{"compound": "MnAu2(CN)8·8H2O", "space_group": "P-1, #2", "method": "r2SCAN+rVV10 shifted to the HSE06 gap", "static refractive index n(0)": 1.60, "clamped-ion dielectric permittivity ε(∞)": 2.58, "refractive index at 589 nm": 1.63, "long-wavelength refractive-index anisotropy": 0.210, "Δn at 589 nm": 0.228, "reciprocal dispersive power": 37}
{"compound": "F6HgLiPd", "space_group": "P4_2nm, #102", "method": "DFT-r2SCAN", "Vzz at the Li nucleus [×10²¹ V/m²]": -0.092, "EFG asymmetry parameter η at the Li site": 0.45, "Li quadrupolar coupling constant CQ (absolute value) [MHz]": 0.089, "Li NQR frequency ν_NQR (highest line) [MHz]": 0.046}
{"compound": "BaScO2F", "space_group": "P4/mmm", "method": "r2SCAN shifted to the HSE06 gap", "direct-transition absorption onset at α = 1 × 10⁴ cm⁻¹ [eV]": 5.51, "calculated absorption edge offset above Eg [eV]": 0.67, "direct-transition absorption onset at α = 10 × 10⁴ cm⁻¹ [eV]": 5.99, "linear absorption coefficient (direct transitions, 589 nm) [per μm]": 0.00, "ideal solar cell efficiency for a 0.5 μm thick absorber with direct absorption only [%]": 0.0}
{"compound": "AgScY4", "space_group": "P4/mmm, #123", "method": "DFT-r2SCAN", "bare plasma frequency ωpl [eV]": 2.85, "root mean square (RMS) electron velocity on the Fermi surface [×10⁵ m/s]": 2.95, "bulk resistivity × electron mean free path [×10⁻¹⁶ Ω m²]": 19.7, "plasma frequency along the direction where it is lowest [eV]": 1.38, "max. plasma freq. [eV]": 3.35, "ρ × λ (best axis) [×10⁻¹⁶ Ω m²]": 14.4}
{"compound": "Er2CoSi2", "space_group": "C2/m", "method": "DFT-r2SCAN", "elastic constant C46 [GPa]": 2.1}
{"compound": "Ba2CuO8P2", "space_group": "C2/m, #12", "method": "DFT-HSE06", "highest Cu on-site moment magnitude within atom-centered spheres [μB]": 0.76}
{"compound": "Fe14ZnGa", "space_group": "Cmmm", "method": "DFT-r2SCAN", "volume magnetization μ0M [T]": 2.22, "spin polarization P at the Fermi energy [%]": -37}
{"compound": "LiFe(AsO4)(OH)", "space_group": "P-1", "method": "r2SCAN+U", "maximum spin moment within an atomic sphere [μB]": 4.06}
{"compound": "Ca2Se4SnSr", "space_group": "P2/m, #10", "method": "r2SCAN+rVV10", "elastic constant C11 [GPa]": 90.1, "elastic constant C12 [GPa]": 26.8, "elastic constant C13 [GPa]": 38.5, "elastic constant C22 [GPa]": 91.6, "elastic constant C23 [GPa]": 36.5, "elastic constant C33 [GPa]": 84.3}
{"compound": "Ni2ScZn", "space_group": "Fm-3m, #225", "method": "DFT-r2SCAN", "imaginary part of the dielectric constant due to interband transitions at 0.5 eV": 18, "imaginary part of the dielectric constant due to interband transitions at 0.75 eV": 19, "imaginary part of the dielectric constant due to interband transitions at 1 eV": 29, "imaginary part of the dielectric constant due to interband transitions at 1.25 eV": 17, "imaginary part of the dielectric constant due to interband transitions at 1.5 eV": 12, "imaginary part of the dielectric constant due to interband transitions at 2 eV": 12}
{"compound": "CoRuRh2Ir4", "space_group": "P2/m", "system": "193Ir Mössbauer spectrum", "method": "DFT-r2SCAN", "average isomer shift relative to Ir metal [mm/s]": 0.58}
{"compound": "Ba3LaSe4", "space_group": "Cmmm, #65", "method": "r2SCAN+rVV10", "formation energy per atom [eV/atom]": -2.33}